Computed values

Crystal  Space group  Case  measured  Functional  Remark  Result
NaAg3NiPdO6  R3c  -  -  DFT-r2SCAN  -  formation energy from the elements -0.71 eV per atom
CsHgSbTe3  Cc  -  -  DFT-r2SCAN  -  shear elastic modulus 9 GPa; E-modulus 22 GPa
Ca4TlSn3  P4/mmm  -  -  DFT-r2SCAN  -  volume per atom 28.6 Å³ per atom
CdZnSi2As4  I-42m  -  -  DFT-HSE06  -  calculated smallest direct gap 0.56 eV; calculated band gap with SOC 0.46 eV
YRhO3  Cmcm  temperature: 300  -  Boltzmann equation in PET-MAD, on a structure that the potential relaxed and DFT didn't  -  mean phonon thermal conductivity κph at 300 K from the Peierls-Boltzmann equation with a learned interatomic potential 24.06 W m⁻¹ K⁻¹; MLIP-BTE lattice thermal conductivity κL in the best-conducting direction at 300 K 31.15 W m⁻¹ K⁻¹; Boltzmann-transport lattice thermal conductivity κl along the poorest-conducting direction at 300 K from a machine-learned force field 17.33 W m⁻¹ K⁻¹; κL anisotropy (max/min) at 300 K from the phonon BTE with an ML potential 1.80; κL,avg (300 K, isotopically pure, BTE, MLIP) 24.10 W m⁻¹ K⁻¹; mode-averaged relative phonon linewidth ⟨Γ/ω⟩ (MLFF + BTE, 300 K) 0.82 %
Ca2TeSe  R-3m  -  -  r2SCAN+rVV10  -  shear elastic modulus 32 GPa; E-modulus 78 GPa
intermetallic Hf3Co  Cmcm  -  -  r2SCAN, from the Fermi surface  -  average plasma frequency 2.16 eV
intermetallic ZnBi2  P4_12_12  -  -  DFT-HSE06  without spin-orbit coupling  calculated bandgap energy 0.52 eV
BaYAlTiO6  Pc  -  -  DFT-r2SCAN  -  formation energy from the elements -3.46 eV per atom
TlHg3Cd3SnAs3Se12(10-11)  R3  -  -  r2SCAN+rVV10  may be polar  E_surf 0.52 J/m^2
titanium iron ruthenium silicide (TiFe8Ru2Si9)  R-3m  spin-orbit: if heavy  -  r2SCAN with the coupling to phonons  -  Sommerfeld coefficient γ (r2SCAN, SOC-corrected where applicable) 4.96 mJ/(mol K²)
Zn3(PO4)2  C2/c  -  Zn3(PO4)2 (phase not stated): formation enthalpy = -2.306 eV/atom (298 K)  DFT-HSE06  -  formation energy from the elements -2.05 eV per atom
CrRu5B12  P-6m2  -  -  DFT-r2SCAN  -  K0 307 GPa
BPH4(0 1 0)  Amm2  -  -  r2SCAN+rVV10  -  E_surf 0.11 J/m^2
NaCr(SeO3)2  P3  -  -  r2SCAN+U  -  net magnetization 0.00 Bohr magnetons per atom
barium lanthanum oxide (BaLa2O4)  Pnma  -  -  PBE0  without LO-TO splitting  highest Γ-point phonon frequency 548 cm-1
SnTa2O6  R3m  -  -  MPB, on r2SCAN with the gap of HSE06  -  minimum center-to-center spacing of two waveguides at a wavelength of 532 nm 682 nm
skutterudite CoSb3  -  -  bulk modulus = 84 GPa (skutterudite)  DFT-r2SCAN  -  K0 92 GPa
intermetallic Mg2Ga4Al(3 0 1)  I4/mmm  -  -  DFT-r2SCAN  perhaps lowered by a distortion  E_surf 0.82 J/m^2
lithium indium antimonide (Li2InSb)  Fm-3m  (1 1 0) surface  -  r2SCAN+rVV10  perhaps lowered by a distortion  E_surf 0.49 J/m^2
Hg2Cd2GeS6  Cc  -  -  r2SCAN+rVV10  -  shear elastic modulus 19 GPa; E-modulus 50 GPa
intermetallic ScAg4  I4/m  -  -  r2SCAN, Reuss's bound at 300 K  -  Reuss bulk modulus KR at 300 K (r2SCAN) 95.0 GPa
vanadium osmium beryllium boride (VOs3BeB7)  P6_3mc  -  -  DFT-r2SCAN  -  volumetric mass density 10.85 g cm⁻³; decomposition energy (negative if stable) 97 meV per atom; cohesive energy of the solid 6.61 eV per atom; DOS(EF) 0.25 per eV per atom
NdPt2B2C  I4/mmm  -  -  anisotropic Eliashberg theory in r2SCAN  -  anisotropic Eliashberg Tc (r2SCAN) 15.6 K